First-principles data

Crystal & Space group & System & Theory & Total energy per atom referenced to zero strain [meV per atom] & Average in-plane normal stress (+ tensile, − compressive) [GPa] \\
\hline
Cs3AuGe4 & Pmmn & +2.4% biaxial (001) strain at constant perpendicular cell length & MACE-MPA-0+D3(BJ) (machine-learned potential) & 5.165 & 0.882 \\